First-principles data

InGeTe3 [P-31m], 2D sheet, 1L nanosheet by PBEsol+D3(BJ) → EA 4.37 eV
V2FePt3 [Cmmm], (010) surface, 11.3 Å film by DFT (r2SCAN) (remark: not the ground state; doubtful: the run may have ended in a false, metastable or unconverged electronic or spin state) → D(E) averaged from about 0.2 eV below to about 0.2 eV above E_F 0.864 states/eV per atom, spin polarization P close to the Fermi level 13.38 %
La2SeSO2 [Cmc21] by DFT (r2SCAN) (remark: doubtful: it includes the strain energy of another functional's geometry) → ΔE_mix vs. Cmce LaSO and Cmce LaSeO 3.483 meV/atom
ScPdAuAg [I-4m2] by DFT-PBEsol (remark: without LO-TO splitting) → maximum zone-center phonon frequency (no LO-TO splitting) 229 1/cm
Al3GaSe6 [Cm] by PET-MAD-S 1.6 (machine-learned potential) → bulk modulus K 28 GPa
SrNiCu2 [R-3m], (11-20) surface, d_slab = 6.2 Å by TM (remark: doubtful: it includes the strain energy of another functional's geometry) → surface energy per unit area 1.40 J/m²
Cs2MnSnTe4 [Fddd] by HISS → magnetization M 0.62 Bohr magnetons per atom
Ba6O5F [C2/m], (010) surface, 5.8 Å film by DFT (r2SCAN) → D(E) averaged from about 0.2 eV below to about 0.2 eV above E_F 0.349 states/eV per atom
ScAg8 [I4/mmm], (110) surface, 12.2 Å film by TASK → calculated electronic band gap 0.00 eV
In3GaAlAs3Sb2 [Cm] by hybrid DFT (HSE06) → calculated electronic band gap 0.00 eV
NiAsO2 [P1], neutral oxygen vacancy (site 2 of 4), supercell of 32 atoms by DFT (r2SCAN) (remark: not the ground state) → calculated widest DOS gap near the Fermi level E_F 0.533 eV, calculated HOMO-LUMO gap 0.533 eV
La2NiRuO6 [P21/c], (010) surface, d_slab = 8.5 Å by HISS → EA 3.33 eV
LiLuTe2 [P-3m1], neutral lithium vacancy, relative to the pure elements, supercell of 36 atoms by SevenNet-0 (machine-learned potential) → formation enthalpy 1.31 eV
NbWSi3C5 [P3m1], neutral Cu interstitial, 40-atom cell by DFT (r2SCAN) (remark: doubtful: the cells may differ in a second way, such as a distortion that only some of them made, so their differences needn't come from the stated change) → max. displacement of host atoms 1.493 Å
NiSn2 [Pnma] by PET-OMat-S (machine-learned potential) → Voigt–Reuss–Hill shear modulus 17.46 GPa, isotropic Young's modulus in the Voigt–Reuss–Hill (VRH) scheme 48.03 GPa, Poisson's ratio (Hill) 0.376, isotropic aggregate V_P 3.321 km s⁻¹, transverse sound velocity v_t of the polycrystalline aggregate 1.482 km s⁻¹, θ_D^el 181.5 K
eta-AuSn4 [Ccce] by DFT (r2SCAN) → D(E) averaged from about 0.2 eV below to about 0.2 eV above E_F 0.404 states/eV per atom
Rh2ZnSn4 [R-3m], gallium incorporated on the zinc sublattice, site fraction 1/4 by DFT (r2SCAN) → energy of substitution -0.20 eV
Mg5In [Cmmm], neutral Mg-on-In antisite, 36-atom cell, In-rich by DFT-PBEsol → formation enthalpy 0.57 eV
TaW2MoSe8 [Cm], neutral tungsten vacancy (site 2 of 2), supercell of 24 atoms by r2SCAN+D3(BJ) → mean outward NN displacement Δr around the defect 0.046 Å, max. displacement of host atoms 0.165 Å
Ga3Al4P4As3 [R3m], tellurium incorporated on the phosphorus sublattice (site 2 of 4), site fraction 1/12 by SevenNet-0 (machine-learned potential) → energy of substitution 0.31 eV
CrPt5 [P4/mmm], (101) surface, d_slab = 10.6 Å by MGGAC → magnetization M 0.53 Bohr magnetons per atom
BaCu2P2 [P4/nmm], (100) surface, d_slab = 4.2 Å by DFT (r2SCAN) → work function Φ 3.17 eV
NaAg2Cl3 [I4/mmm] by hybrid DFT (HSE06) → formation energy per atom -1.05 eV per atom
SrNi2F6 [C2/m] by DD-RSH-CAM → highest spin moment of any atom 1.865 μB, median energy of optical excitations 24.47 eV